Formula, Case, Method, Shortest bond from adsorbate C to surface Y [Å], Shortest bond from adsorbate N to surface Y [Å], "Shortest hydrogen bond (N-H···O, from the adsorbate's H to the acceptor) [Å]", Largest change in N-H bond length on adsorption [Å]
aniline adsorbed on bare bixbyite Y2O3(111), "intact molecule, surface coverage 0.52 nm^-2", r2SCAN+rVV10, 3.02, 2.59, 2.08, 0.018